First-principles data

YSc5Zn6 intermetallic (space group Immm, No. 71)
functional: r2SCAN
electrons per atom (filled shells, Y 4d): 2.8
band centre from the Fermi level (filled shells, Y 4d): -1.85 eV
electrons per atom (filled shells, Sc 3d): 2.1
band centre from the Fermi level (filled shells, Sc 3d): -1.55 eV
electrons per atom (filled shells, Zn 3d): 9.9
band centre from the Fermi level (filled shells, Zn 3d): -7.23 eV

Sc2RhPd intermetallic (space group P4/mmm, No. 123)
functional: r2SCAN
electrons per atom (filled shells, Sc 3d): 1.8
band centre from the Fermi level (filled shells, Sc 3d): -2.69 eV
electrons per atom (filled shells, Rh 4d): 8.4
band centre from the Fermi level (filled shells, Rh 4d): -3.04 eV
electrons per atom (filled shells, Pd 4d): 9.3
band centre from the Fermi level (filled shells, Pd 4d): -3.75 eV

nido-hexaborane (space group Cmc21, No. 36)
functional: r2SCAN+rVV10
electrons per atom (filled shells, B 2p): 2.4
band centre from the valence band top (filled shells, B 2p): -3.85 eV
electrons per atom (filled shells, H 1s): 0.8
band centre from the valence band top (filled shells, H 1s): -4.18 eV

SrAcTcN4 (space group P21/m)
functional: r2SCAN
electrons per atom (filled shells, Ac 6d): 1.3
band centre from the valence band top (filled shells, Ac 6d): -2.19 eV
electrons per atom (filled shells, Ac 5f): 0.4
band centre from the valence band top (filled shells, Ac 5f): -1.60 eV
electrons per atom (filled shells, Tc 4d): 4.6
band centre from the valence band top (filled shells, Tc 4d): -3.95 eV

Li3Pa3Se8 (space group R-3m)
functional: r2SCAN+rVV10
electrons per atom (filled shells, Pa 6d): 2.5
electrons per atom (filled shells, Pa 5f): 1.7
band centre from the Fermi level (filled shells, Pa 5f): -1.57 eV
electrons per atom (filled shells, Se 4p): 4.5
band centre from the Fermi level (filled shells, Se 4p): -3.04 eV

Yb2ZnS4 (ytterbium zinc sulfide) (space group Pnma, No. 62)
functional: r2SCAN
electrons per atom (filled shells, Yb 5d): 1.9
electrons per atom (filled shells, Yb 4f): 13.3
band centre from the Fermi level (filled shells, Yb 4f): -1.63 eV
electrons per atom (filled shells, Zn 3d): 10
band centre from the Fermi level (filled shells, Zn 3d): -5.99 eV
electrons per atom (filled shells, S 3p): 4.8

SrZn3 intermetallic (space group Cmcm, No. 63)
functional: r2SCAN
electrons per atom (filled shells, Zn 3d): 10
band centre from the Fermi level (filled shells, Zn 3d): -7.46 eV

SrCa6O(PO4)4 (space group R-3m, No. 166)
functional: r2SCAN
electrons per atom (filled shells, P 3p): 1.0
band centre from the valence band top (filled shells, P 3p): -5.68 eV
electrons per atom (filled shells, O 2p): 5.2
band centre from the valence band top (filled shells, O 2p): -3.24 eV

Ag3Au8In intermetallic (space group P2/m, No. 10)
functional: r2SCAN
electrons per atom (filled shells, Ag 4d): 9.9
band centre from the Fermi level (filled shells, Ag 4d): -4.69 eV
electrons per atom (filled shells, Au 5d): 9.8
band centre from the Fermi level (filled shells, Au 5d): -4.43 eV
electrons per atom (filled shells, In 5s): 1.4
band centre from the Fermi level (filled shells, In 5s): -6.22 eV

C20H24 (space group R-3, No. 148)
functional: r2SCAN+rVV10
electrons per atom (filled shells, C 2p): 3.2
band centre from the valence band top (filled shells, C 2p): -4.13 eV
electrons per atom (filled shells, H 1s): 0.7
band centre from the valence band top (filled shells, H 1s): -4.72 eV

C10H19N2O5P (space group P-1, No. 2)
functional: r2SCAN+rVV10
electrons per atom (filled shells, O 2p): 4.9
band centre from the valence band top (filled shells, O 2p): -3.09 eV
electrons per atom (filled shells, N 2p): 3.8
band centre from the valence band top (filled shells, N 2p): -4.96 eV

C14H6F8Si (space group C2/c)
functional: r2SCAN+rVV10
electrons per atom (filled shells, Si 3p): 1.8
band centre from the valence band top (filled shells, Si 3p): -3.70 eV
electrons per atom (filled shells, C 2p): 2.6
band centre from the valence band top (filled shells, C 2p): -5.06 eV
electrons per atom (filled shells, H 1s): 0.7
band centre from the valence band top (filled shells, H 1s): -5.17 eV